an optimally tuned hybrid (PBE-based, with a spin-orbit correction) gives ZrCu2Se2S (space group C2/m) a computed difference between the minimum direct gap and the fundamental gap with the optimally tuned hybrid functional of 0.28 eV.

an optimally tuned hybrid (PBE-based, with a spin-orbit correction) predicts that Ba5Ga6O14 (barium gallium oxide) (space group Cmc21) has a computed difference between the minimum direct gap and the fundamental gap with the optimally tuned hybrid functional of 0.09 eV.

an optimally tuned hybrid (PBE-based, with a spin-orbit correction) gives Cu2SrGeS4 (space group P3221) a computed difference between the minimum direct gap and the fundamental gap with the optimally tuned hybrid functional of 0.06 eV.

an optimally tuned hybrid (PBE-based, with a spin-orbit correction) gives ordered ZnSe0.8S0.2 (space group R3m) a computed difference between the minimum direct gap and the fundamental gap with the optimally tuned hybrid functional of 0.00 eV.

an optimally tuned hybrid (PBE-based, with a spin-orbit correction) gives half-Heusler PtTiGe a computed difference between the minimum direct gap and the fundamental gap with the optimally tuned hybrid functional of 0.99 eV.

an optimally tuned hybrid (PBE-based, with a spin-orbit correction) predicts that GaAl2N3 (gallium aluminum nitride) (space group Cm) has a computed difference between the minimum direct gap and the fundamental gap with the optimally tuned hybrid functional of 0.00 eV.

an optimally tuned hybrid (PBE-based, with a spin-orbit correction) predicts that ordered In1.5Ga0.5O3 (space group R-3) has a computed difference between the minimum direct gap and the fundamental gap with the optimally tuned hybrid functional of 0.07 eV.

an optimally tuned hybrid (PBE-based, with a spin-orbit correction) gives LuYO4 (space group Cm) a computed difference between the minimum direct gap and the fundamental gap with the optimally tuned hybrid functional of 0.16 eV.

an optimally tuned hybrid (PBE-based, with a spin-orbit correction) predicts that La2BeO4 (lanthanum beryllium oxide) (space group Pnma) has a computed difference between the minimum direct gap and the fundamental gap with the optimally tuned hybrid functional of 0.00 eV.

an optimally tuned hybrid (PBE-based, with a spin-orbit correction) gives Zn3BeSe4 (space group I-42m) a computed difference between the minimum direct gap and the fundamental gap with the optimally tuned hybrid functional of 0.00 eV.

an optimally tuned hybrid (PBE-based, with a spin-orbit correction) predicts that LaCO (space group C2/m) has a computed difference between the minimum direct gap and the fundamental gap with the optimally tuned hybrid functional of 0.00 eV.

an optimally tuned hybrid (PBE-based, with a spin-orbit correction) predicts that Tl4As2S5 (space group Cm) has a computed difference between the minimum direct gap and the fundamental gap with the optimally tuned hybrid functional of 0.37 eV.

an optimally tuned hybrid (PBE-based) predicts that aluminium monoxycarbide (Al2CO) (space group R-3m) has a computed difference between the minimum direct gap and the fundamental gap with the optimally tuned hybrid functional of 0.00 eV, a tuned percentage of short-range HF exchange of 22.8 % and a Wannier spread Ω of the orbital used for tuning of 2.19 Å².

an optimally tuned hybrid (PBE-based, with a spin-orbit correction) predicts that t-hafnium dioxide has a computed difference between the minimum direct gap and the fundamental gap with the optimally tuned hybrid functional of 0.07 eV.

an optimally tuned hybrid (PBE-based, with a spin-orbit correction) predicts that Cd2CaSe2S (space group Cmc21) has a computed difference between the minimum direct gap and the fundamental gap with the optimally tuned hybrid functional of 0.00 eV.

an optimally tuned hybrid (PBE-based) gives huntite (CaMg3C4O12) a computed difference between the minimum direct gap and the fundamental gap with the optimally tuned hybrid functional of 0.01 eV, a tuned percentage of short-range HF exchange of 37.5 % and a Wannier spread Ω of the orbital used for tuning of 1.45 Å².